| Formula | Symmetry | Case | Theory | Result | experiment |
|---|---|---|---|---|---|
| Ti₂TaNbCo₈ | P3m1 | - | PBE | atomic volume 13 Å³ per atom | - |
| PbTiO₃ | P4mm | +3.6% (100) biaxial strain, out-of-plane dimension fixed | LDA | frequency of the lowest Γ-point optical mode (negative values denote imaginary frequencies) 32.96 cm^-1; average ε∞ 7.044; long-wavelength index of refraction (isotropic average) 2.654 | unstrained PbTiO3 (P4mm): electronic permittivity = 6.25; unstrained PbTiO3 (tetragonal, P4mm): refractive index = 2.75 (at 589 nm) |